First-principles data

Calculations on BCl3 on mono-H-terminated Si(100)-(2×1), both dimer atoms carrying one H each (molecular adsorbate, areal density 0.85 nm⁻²) with ωB97M-V//r2SCAN+rVV10 (remark: not checked against measurements) yield an Ead (negative values indicate attraction to the surface) of -0.33 eV.
With ωB97M-V//r2SCAN+rVV10, we obtain for SiMe3(NMe2) adsorbed on α-cristobalite SiO2(101) with 2.4 OSiMe3 and 2.4 OH per nm² (molecular adsorbate, areal density 0.61 nm⁻²) (remark: not checked against measurements; one of several forms of this termination) an Ead (negative values indicate attraction to the surface) of -0.68 eV.
With RPBE-D3//r2SCAN+rVV10, we obtain for 2-dimethylaminoethanol adsorbed on hydroxylated α-Al2O3(0001), with 15.3 bridging OH per nm² (molecular adsorbate, areal density 0.73 nm⁻²) (remark: not checked against measurements) an Ead (negative values indicate attraction to the surface) of -1.01 eV.
Calculations on CF3/Mo(110), clean surface (molecular adsorbate, areal density 0.89 nm⁻²) with vdW-DF2 (remark: the same calculation in r2SCAN+rVV10 missed its lab check) yield an Ead (negative values indicate attraction to the surface) of -2.37 eV.
Calculations on Hf(NEt2)4 adsorbed on hydroxylated monoclinic HfO2(-111), with 2.3 terminal OH and 2.3 bridging OH per nm² (molecular adsorbate, areal density 0.57 nm⁻²) with r2SCAN+rVV10 (remark: not checked against measurements; at best metastable, as a reacted form is lower in r2SCAN+rVV10) yield an Ead (negative values indicate attraction to the surface) of -1.74 eV.